{"compound": "Ag1 Al1 Zr1", "space_group": "P-6m2", "method": "TPSS", "N(E) within ~0.2 eV of E_F [states/eV per atom]": 0.681, "⟨v_F⟩ [10⁵ m/s]": 3.651}
{"compound": "Cl1 Cs1 H1 O1 Rb1", "space_group": "P1", "system": "(001) in-plane biaxial strain of +1.5%, no out-of-plane cell relaxation", "method": "DFT (PBEsol)", "strain energy per atom [meV atom⁻¹]": 1.534, "average of the two in-plane principal stresses (tension taken as positive) [GPa]": 0.599}
{"compound": "K2 O2 Pd1", "space_group": "Cmc21", "method": "r²SCAN0", "theoretical E_g (direct) [eV]": 4.598}
{"compound": "Na1 Nb1 Rb2 Se4", "space_group": "I-42m", "method": "HISS", "theoretical energy gap [eV]": 2.84}